Calculated properties

[rev-vdW-DF2] ordered Hg0.75Zn0.25Te in R3m: calculated HOMO-LUMO gap = 0.000 eV
[r2SCAN+D3(BJ)] Ti5Ir6Zn in C2/m, neutral Zn antisite on the Ti site (site 3 of 3), 24 atoms/cell: average DOS within approximately ±0.4 eV of the Fermi level = 0.481 states/eV per atom
[r²SCAN] CsCl-type CoFe: average DOS within approximately ±0.4 eV of the Fermi level = 0.441 states/eV per atom, spin polarization near the Fermi level = -39.95 %, maximum local spin moment = 3.031 Bohr magnetons; vs experiment: ordered moment = 3.05 μB (ordered CsCl type, for Fe, approximate)
[GGA-PBEsol] VH4O2ICl in Cm (remark: not the ground state): V/N = 14.4 Å³ per atom
[r²SCAN] NbRu3Al2 in P4/mmm, Zn incorporated on the Al sublattice, substituted fraction x = 1/8 (remark: doubtful): substitution energy E_sub = 1.56 eV
[r²SCAN] (100)-oriented ZrNi2In5 surface in I4/mmm, film 4.3 angstroms in thickness: mean distance to the closest neighbouring atom = 2.655 Å, vertical distance between the film's topmost and bottommost nuclei = 3.014 Å, minimum atomic pair distance r_min = 2.537 Å
[HSE] LiSr3IrO6 in R-3c, Ru incorporated on the Ir sublattice, substituted fraction x = 1/4 (remark: doubtful): net μ_spin per cell = 2.999 Bohr magnetons, maximum local spin moment = 1.247 Bohr magnetons
[r2SCAN-L] Y2Pd6P3 in P31m, neutral Y antisite on the Pd site (3-fold site), vs. pure elements, 33 atoms/cell (remark: doubtful: it includes the strain energy of another functional's geometry): energy of formation = 0.08 eV
[GGA-PBEsol] iron diantimonide (FeSb2) in Pnnm, (010) slab, film 16.1 angstroms in thickness (remark: doubtful): mean distance to the closest neighbouring atom = 2.502 Å, vertical distance between the film's topmost and bottommost nuclei = 14.82 Å, minimum atomic pair distance r_min = 2.426 Å
[r²SCAN] ZrIrSi in Pnma, (100) surface, 9.8 Å film: mean distance to the closest neighbouring atom = 2.505 Å, vertical distance between the film's topmost and bottommost nuclei = 9.385 Å, minimum atomic pair distance r_min = 2.307 Å
[MS-PBEl] WFePt2 in P4/mmm, Hf incorporated on the W sublattice, substituted fraction x = 1/8 (remark: doubtful: it includes the strain energy of another functional's geometry): substitution energy E_sub = -1.47 eV
[r2SCAN+D3(BJ)-ATM+SOC] (11-20)-oriented CaLa2ZrO6 surface in R-3, film 11.9 angstroms in thickness (remark: doubtful: it includes the strain energy of another functional's geometry): E_surf = 1.16 J/m2
[BEEF-vdW] NbSi7N8O4 in P1, intermediate pair: net μ_spin per cell = 2 Bohr magnetons, maximum local spin moment = 0.735 Bohr magnetons
[HSE] Mo3VS4Te4 in Imm2, neutral Te-site vacancy (next to 1 Mo and 2 V), 24 atoms/cell: spin polarization near the Fermi level = -5.16 %, net μ_spin per cell = 2.02 Bohr magnetons, maximum local spin moment = 1.623 Bohr magnetons
[MVS] (100)-oriented Ca6Mg5Al surface in Immm, film 8.2 angstroms in thickness: WF = 3.18 eV
[GGA-PBEsol] LaYAsSb in R3m, neutral La-on-Y antisite, 28-atom cell: average DOS within approximately ±0.4 eV of the Fermi level = 0.198 states/eV per atom
[PET-MAD-S 1.6 (machine-learned potential)] VTaC2 in P3, Mo substituting for Ta (site 3 of 3), 1 in 9: substitution energy E_sub = 0.60 eV
[r2SCAN+rVV10] (100)-oriented K2NiCl4 surface in I4/mmm, film 11.8 angstroms in thickness: maximum local spin moment = 1.675 Bohr magnetons
[r2SCAN+rVV10] (001)-oriented Cr2TeO6 surface in P42/mnm, film 18.3 angstroms in thickness (remark: doubtful: it includes the strain energy of another functional's geometry): E_surf = 1.91 J/m2
[MVS] (100)-oriented ScAu8Ag2 surface in C2/m, film 21.4 angstroms in thickness: average DOS within approximately ±0.2 eV of the Fermi level = 0.276 states/eV per atom
[HSE] HgZn2Se2Te in P3m1: V/N = 27.1 Å³ per atom
[GGA-PBEsol] ordered Cd0.25Hg0.75S0.25Te0.75 in Amm2, Sb incorporated on the S sublattice, substituted fraction x = 1/4: substitution energy E_sub = 0.97 eV
[HSE] rhombohedral BTO, Si incorporated on the Ti sublattice, 7.14% Si substitution: cell parameter a = 5.699 Å, cell length c = 7.003 Å, doped-site bond distance d_avg, averaged over the 6 nearest neighbours = 2.033 Å, relative variation of the volume per atom = 1.032 %
[HSEsol] Pt5Pd3 in P4/mmm, (110) surface, 9.8 Å film: WF = 5.62 eV